Computed values

With HSE06 ΔSCF on r2SCAN+rVV10 geometries, we obtain for an O atom (in a molecule with no bond to the surface; bonded to C; accepting an H bond from N) of intact adsorbed EtCOOH on β-Si3N4(0001) termination carrying 6.0 NH2 + 6.0 NH per nm² (adsorbed at an areal density of 0.67/nm²) (remark: its lab check passed, but had no case like this) an O 1s binding energy (referenced to the vacuum level of the adsorbate-free surface, calibrated to one measured line) of 535.67 eV. With ωB97X-D3(BJ), we obtain for the reaction of In(OH)Cl2 with H2O to form In(OH)2Cl and HCl in the gas phase an entropy change of the reaction at 298 K and 1 bar of -9.8 J/(mol K) and a zero-point energy correction to the reaction enthalpy of -6.6 kJ mol⁻¹. With r2SCAN with HSE06 band edges, we obtain for platinum incorporated on the aluminum sublattice in monoclinic ordered In0.125Al0.875N [Cm] (chemically ordered alloy, 2a site, 4 N neighbors, mean bond length 1.91 Å) a zero-phonon line energy E_ZPL for capture of a hole by the defect with charge -1 of 2.64 eV, an E_rel (h⁺ capture at q = -1) of 0.54 eV, an avg. phonon energy (h⁺ capture at q = -1) of 70 meV, a lower bound on the Huang–Rhys factor S for hole capture in charge state -1 of 7.6, a classical nonradiative hole-trapping barrier (defect charge -1 before capture) of 2.07 eV and a spectral width of the emission at T = 300 K (h⁺ capture, initial q = -1) of 0.49 eV. Calculations on a Cl atom (in Cl3Hf; bonded to Hf, and to Y of the surface; one of 2 alike) of reacted HfCl4 (split into Cl3Hf (on O and Y) and Cl (on Y)) on clean (111) facet of bixbyite-structured Y2O3 (adsorbed at an areal density of 0.52/nm²) with HSE06 ΔSCF on r2SCAN+rVV10 geometries (remark: not checked against measurements; other products may be lower) yield a Cl 2p3/2 binding energy shift relative to Cl bonded to Hf in gas-phase HfCl4 of -3.27 eV. With PBEsol on HSE06 geometries, we obtain for C on B's site next to C on B's site in BN [F-43m] (charge +1, spin 1/2, about Cs symmetry, nucleus: C with 3 N at 1.45 Å, part of the defect and with the most spin) an isotropic HFCC for ¹³C of 147 MHz, a dipolar part of the ¹³C hyperfine interaction, (A∥ − A_iso)/2 of 66.9 MHz and a ∫(ρ↑ − ρ↓) dV over the atom's Voronoi cell of 0.518 electrons. With r2SCAN, we obtain for Al substituting for Si at the coincidence interface of Si-terminated NiSi2(111) with N-terminated TiN(111) (most stable site, one solute atom per 0.88 nm², matched at 7:12 surface cells, rotated by 10.9°, TiN strained by -2.8% and -2.8%) (remark: an idealized interface, with no sites tried inside the TiN) a distance between the aluminum solute and its closest nitrogen neighbor of 1.92 angstrom, a distance between the aluminum solute and its closest nickel neighbor of 2.38 angstrom, a Bader charge of the aluminum solute of 2.19 e, a Hirshfeld magnetic moment of the Al solute of 0.00 Bohr magnetons and a site volume of the Al solute from Voronoi tessellation of 13.2 Å^3. Calculations on hafnium incorporated on the aluminum sublattice in w-AlN (charge 0, spin 1/2, about Cs symmetry, nucleus: Al with 4 N at 1.90 to 1.92 Å, 2.98 Å from the atom with the most spin, mean of 2 alike) with r2SCAN on HSE06 geometries (remark: the isotropic part lacks core polarization) yield an isotropic component of the aluminum-27 hyperfine interaction of 9.43 MHz and a ²⁷Al anisotropic hyperfine constant b (A∥ = a + 2b) of 7.86 MHz. With r2SCAN+rVV10, we obtain for a shorted capacitor of polar (Pca21) ZrO2 (111) between Au(111) electrodes (6 cation planes thick, fcc Au strained to fit the film, abrupt single-domain model, polarization counted from cubic fluorite, at the interface that the polarization points away from) (remark: not checked against measurements; the electrode is strained by up to 6.8%; an electrode reconstructed) a number of contacts per unit area between film O and electrode Au atoms of 4.4 per nm², a minimum distance between O in the film and Au in the electrode of 2.16 angstrom, a mean interfacial bond length between film O and electrode Au of 2.18 angstrom, a number of contacts per unit area between film Zr and electrode Au atoms of 15.3 per nm², a minimum distance between Zr in the film and Au in the electrode of 3.45 angstrom and a mean interfacial bond length between film Zr and electrode Au of 3.62 angstrom. Calculations on one impact of a neutral 25 eV Kr atom on Cl-covered Si0.5Ge0.5(100)(2×1) (two Cl per dimer, one on each atom) (normal incidence, b(Cl) = 0.53 Å and b(Ge) = 1.22 Å, with Cl 2.0 Å above the top and Ge at it, Ts = 0 K, depth counted from the highest atom of the host, positive below) with r2SCAN molecular dynamics (remark: one trajectory, not a mean) yield an instantaneous slab kinetic energy (t = 565 fs) of 4.26 eV. With HSE06 on r2SCAN geometries, we obtain for a Ga atom (bonded to 5 O; to 4 O without the defect; 3.98 Å from the defect) at an O vacancy (charge +2; the missing O was bonded to 1 In and 2 Ga; nearest metals Ga at 1.7 Å, Ga at 1.8 Å, In at 2.1 Å, Ga at 2.9 Å and Ga at 3.2 Å) in amorphous ternary oxide containing indium and gallium in a mole ratio of 1 to 1 (remark: such values missed their lab check; a learned potential made the glass; includes a lasting rearrangement of the glass; the sign means little, as η is near 1) a ⁷¹Ga QCC (C_Q) of 12.3 MHz. Calculations on the intermediate complex on the reactant side of the transition state for the gas-phase insertion Nb(CH3)3Cl2 + SiCl2 → Nb(SiCl3)(CH3)3Cl (S = 0) with r2SCAN-D4//ωB97X-D3(BJ) (remark: not checked against measurements) yield a relative enthalpy at 298 K (vs. separated reactants) of -19.8 kJ mol⁻¹. With LAK on r2SCAN geometries, we obtain for AlSb (F-43m) with Cd replacing 1.56% of the Al atoms (2.7×10²⁰ cm⁻³) (periodically repeated neutral impurity, at the pure host's r2SCAN+rVV10 lattice constants, SOC not included) (remark: not checked against measurements) a shift caused by doping in the lowest of the levels split from the top of the valence band of -0.297 eV, a spectral weight (SW) of the lowest of the levels split from the top of the valence band of 13 %, a change in energy with doping of the next-to-lowest level arising from valence band edge splitting of 0.087 eV and a VBM spectral weight (second split component from the bottom) of 86 %. With r2SCAN molecular dynamics, we obtain for one impact of a neutral 5 eV H atom on F/Si(100)-(2×1) (two F per dimer, one on each atom) (0° incidence (along the normal), aimed 0.1 Å from the top Si atom, passing an F 1.5 Å above the top at 0.59 Å and an Si at the top at 0.10 Å, slab temperature 0 K, depths from the uppermost host atom, positive into the slab) (remark: the total energy wasn't well conserved; one trajectory, not a mean) an instantaneous slab kinetic energy (t = 127 fs) of 0.42 eV. With r2SCAN, we obtain for a Zn atom (bonded to 4 O; 3.97 Å from the defect) at interstitial H (charge -1; as H on metal; nearest metals In at 1.7 Å, Ga at 2.4 Å, Ga at 2.9 Å, In at 2.9 Å and In at 3.2 Å) in amorphous In-Ga-Zn oxide (In:Ga:Zn = 3:1:1) (remark: not checked against measurements; a learned potential made the glass; usually not the lowest form at this charge; without the cell's charged background, about 0.2 eV higher per unit of positive charge; with the core hole its sign may differ) a Zn 1s binding energy shift in the initial-state approximation, relative to the Zn mean in the pristine film of -0.05 eV and an initial-state Zn 1s core-level shift (CLS) from the same atom's binding energy in the pristine structure of -0.12 eV. Calculations on an O atom (bonded to 2 In and 2 Zn; 3.51 Å from the defect) at an O vacancy with one H 3.0 Å away (charge -1; as H on metal; the missing O was bonded to 1 In, 1 Ga and 1 Zn; the metals nearest to the vacant site are Zn at 1.6 Å, In at 2.0 Å, Ga at 2.5 Å, Zn at 3.1 Å and Zn at 3.5 Å) in amorphous InGaZnO4 (cooled at 270 K/ps) with r2SCAN (remark: such values missed their lab check; a learned potential made the glass; it may ionize in a larger cell; metals trap two of the electrons, and in HSE06 such forms are almost never as stable as charge +1; includes a lasting rearrangement of the glass) yield a ¹⁷O NMR quadrupolar coupling parameter C_Q of 2.93 MHz and an electric-field-gradient (EFG) asymmetry η of 0.58. With PW6B95-D3(BJ)//ωB97X-D3(BJ), we obtain for the gas-phase reaction MoH2Cp2 + cyclo[NHSiH2NHSiH2] → MoH(cyclo[NSiH2NHSiH2])Cp2 + H2 (second reactant: a molecular model of a silazane ring of two Si; surface modeled: silicon nitride) (remark: not checked against measurements; a structure keeps a stray imaginary mode) a heat of reaction ΔH at 298 K of 21.0 kJ mol⁻¹.